Calculated properties

compound	symmetry	case	functional	remark	effective mass of electrons [mₑ]	measured
Ba3Mg2Cu2As4	P-3m1	-	hybrid DFT (HSE06)	-	0.68	-
AgAlGeO4	I-4	-1.2% (001) biaxial strain	DFT (r2SCAN)	-	0.57	-
KAuCl4	C2/c	on the lattice of RbAuCl4	DFT (r2SCAN)	doubtful: the result may have an error that comes from the set-up or the analysis	8.15	-
Ga4AlAs3Sb2	Imm2	pressure: 0.5 GPa	DFT (PBEsol)	doubtful: the gap is so narrow that the bands may be inverted	0.02	-
hexagonal cadmium selenide	-	+4.5% shear, axes [11-20] and [0001]	DFT (r2SCAN)	-	0.10	unstrained CdSe (wurtzite, P63mc): electron mass 0.13 m_e (300 K)
SrCaHf2O6	P4/mmm	-	rev-vdW-DF2	-	0.49	-
C12H18As2O5	P1	pressure: 1.5 GPa	r2SCAN+D3(BJ)	-	1.42	-
SiSe2	P-3m1	+2.25% biaxial strain in the (0001) plane	M06-SX	-	0.31	-
B5AlN4P2	R3	+1% (0001) biaxial strain	rSCAN	-	0.73	-
digallium triselenide	P61	+1% (10-10) biaxial strain	DFT (r2SCAN)	-	0.18	-
Rb2TeCl4Br2	I4/mmm	-	hybrid DFT (HSE06)	-	0.56	-
Ge8H26Al2N4	P-1	-	rSCAN	-	0.57	-
Mg2TiS4	P-3m1	-	TASK	-	0.75	-
Cd3Be5S4Se4	P3m1	at 8 GPa	hybrid DFT (HSE06)	-	0.35	-
Mg2VO3	Immm	+2% uniaxial strain along [010], other dimensions held	DFT (r2SCAN)	-	0.38	-
BeCu2F4	I-42m	-	DFT (r2SCAN)	-	0.69	-
SrSbO3	C2/m	-	DFT (r2SCAN)	-	0.34	-
Sr2SnO4	P21/c	-	DFT (r2SCAN)	-	0.41	-
CaAgTeF	P4/nmm	uniaxial [001] strain of +1%, laterally clamped	TASK	-	0.37	-
YGaN2	R-3m	-	DFT (r2SCAN)	-	0.43	-
oxygen	C2/m	pressure: 4.5 GPa	TASK	-	1.38	-
C7H3IN4	P21	pressure: 1.5 GPa	BEEF-vdW	doubtful	5.25	-
K2PdHg2Cl8	C2/m	+1.5% (100) biaxial strain	DFT (PBEsol)	doubtful	1.41	-
Ba2Cu2Cd2S5	C2/m	-	GAM	-	0.25	-
NaYPo2	R-3m	-	LDA (VWN)	-	0.43	-
Mg3ZnSTe3	R3m	-	DFT (r2SCAN)	-	0.19	-
orthorhombic BTO	-	-	DFT (LDA)	-	0.79	BaTiO3 (P4mm): electron mass 6.5 m_e
Rb2TaNbO6	Imm2	+2.25% shear strain between [010] and [100]	DFT (r2SCAN)	-	0.56	-
SiF4	C2/c	-	r2SCAN+D3(BJ)	-	0.63	-
PbH3BrClF	Pnma	at 4 GPa	r2SCAN+D3(BJ)	-	0.92	-
ZrMnO4	P21/c	pressure: 3 GPa	DFT (PBEsol)	doubtful	0.65	-
digallium pentatelluride	I4/m	uniaxial strain ε = +2% along [100]	hybrid DFT (HSE06)	doubtful	0.21	-